DFT results

interstitial boron at the Σ3 (111)[1-10] symmetric tilt GB in NiAl (CsCl structure type), one solute atom per 0.57 nm² by r2SCAN meta-GGA (remark: not checked against measurements) => E_seg at the most stable site, relative to a bulk NiAl interstitial site (negative = bound) -1.51 eV